{"formula": "Pa₇LiAs₄S₁₂", "sg": "P1, triclinic", "xc": "r²SCAN", "atomic volume [Å³ per atom]": 24.6}